{"compound": "Hf0.5Zr0.5O2, tetragonal, S.G. P42/nmc, 6.25% of cation sites occupied by Ce", "system": "clamped to the polar phase's (001) plane at 0% biaxial strain, in its own lowest orientation, one quasi-random Hf15Zr15Ce2O64 cell", "method": "r2SCAN+rVV10", "density [g/cm^3]": 8.177, "effective polar phonon frequency ω_eff [cm-1]": 168}